According to r2SCAN+rVV10, Pt2TeSe4 in P3m1 has a magnetic moment per atom of 0.00 μB per atom.

According to r2SCAN, Mg6ZnFe17O31N in P1 has a magnetic moment per atom of 0.98 μB per atom.

At the r2SCAN+rVV10 level, ZrNb2O7 in P212121 shows a magnetic moment per atom of 0.00 μB per atom.

At the r2SCAN+U level, V(OH)2 in P-3m1 shows a magnetic moment per atom of 0.00 μB per atom.

According to r2SCAN, Mn6MoReN8 in F-43m has a magnetic moment per atom of 0.00 μB per atom.

At the r2SCAN level, Mg3Rh2H12 in R3 shows a magnetic moment per atom of 0.00 μB per atom.

According to r2SCAN, La2AlWN5 in P-1 has a magnetic moment per atom of 0.00 μB per atom.

At the r2SCAN+rVV10 level, Cs10MoAs14O3SI2 in P1 shows a magnetic moment per atom of 0.00 μB per atom.